HfZrTi2Si4 in Pm by SevenNet-0 (machine-learned potential) -> bulk modulus K 140 GPa
ordered Ta$_{0.5}$Nb$_{0.5}$C in Pmm2 by PET-OMAD-S (machine-learned potential) -> bulk modulus K 263 GPa